* Li2YbGeO2S2 (C2): r2SCAN meta-GGA number of 4p electrons per germanium atom in filled states 1.2, occupied Ge 4p band centre relative to the VBM -7.12 eV, number of 2p electrons per oxygen atom in filled states 5.1, occupied O 2p band centre relative to the VBM -6.10 eV, number of 3p electrons per sulfur atom in filled states 4.8, occupied S 3p band centre relative to the VBM -4.88 eV
* ordered SrGe0.25Si0.75 (Pmm2, No. 25): r2SCAN meta-GGA number of 4s electrons per germanium atom in filled states 1.6, normalized first moment of the occupied Ge 4s projected density of states about E_F -8.65 eV, number of 4p electrons per germanium atom in filled states 3.6, normalized first moment of the occupied Ge 4p projected density of states about E_F -2.55 eV, number of 3p electrons per silicon atom in filled states 3.6, normalized first moment of the occupied Si 3p projected density of states about E_F -2.52 eV
* Au (R-3m): r2SCAN meta-GGA number of 5d electrons per gold atom in filled states 9.8, normalized first moment of the occupied Au 5d projected density of states about E_F -4.28 eV
* Sc6BiSb2Te3 (C2/m, No. 12): r²SCAN+rVV10 number of 3d electrons per scandium atom in filled states 1.9, normalized first moment of the occupied Sc 3d projected density of states about E_F -2.79 eV, number of 6s electrons per bismuth atom in filled states 1.7, normalized first moment of the occupied Bi 6s projected density of states about E_F -11.62 eV, number of 6p electrons per bismuth atom in filled states 4.0, normalized first moment of the occupied Bi 6p projected density of states about E_F -3.00 eV